First-principles data

DFT (r2SCAN) gives hexagonal RbSc3Se4 [P6_3/mmc] a magnetic moment of 0.00 μB/atom.

r2SCAN+U predicts that LiVO(PO4)·2H2O [Cmce] (remark: the magnetic order is undecided) has a magnetic moment of 0.07 μB/atom.

r2SCAN+rVV10 gives cubic Ni3GeH [Pm-3m] (remark: the magnetic order is undecided) a magnetic moment of 0.03 μB/atom.

DFT (r2SCAN) predicts that tetragonal Mn6Sn2CN [P4/mmm] has a magnetic moment of 0.00 μB/atom.